compound & symmetry & system & theory & result \\
\hline
VSe2 & Cmce & sheet, 4 layers & v2-sregTM & D(E) averaged from about 0.2 eV below to about 0.2 eV above E$_F$ 0.157 states/eV per atom; spin polarization near the Fermi level -48.18 %; largest atomic spin magnetic moment 1.031 μ_B \\
V-Rh compound VRh & P4/mmm, #123 & (110) surface plane, 3.8-Å-thick slab & PBEsol & D(E) averaged from about 0.2 eV below to about 0.2 eV above E$_F$ 1.446 states/eV per atom \\